Calculated properties

NbSi (space group Cmmm) by PET-OMat-S (machine-learned potential) => minimum optical phonon frequency ω_min at the Γ point (imaginary modes negative) -90.94 cm-1
In2NSb (space group P-4m2) by vdW-DF-cx => minimum optical phonon frequency ω_min at the Γ point (imaginary modes negative) 44.98 cm-1
NbFeSb (space group F-43m) by DFT (PBE) => minimum optical phonon frequency ω_min at the Γ point (imaginary modes negative) 201.2 cm-1
ordered Mg0.5Zn0.5S (space group P-4m2) by DFT (PBEsol) => minimum optical phonon frequency ω_min at the Γ point (imaginary modes negative) 97.55 cm-1, ε∞ (isotropic average) 5.021, orientationally averaged refractive index in the long-wavelength limit 2.241, optical anisotropy Δn (ne − no) -0.034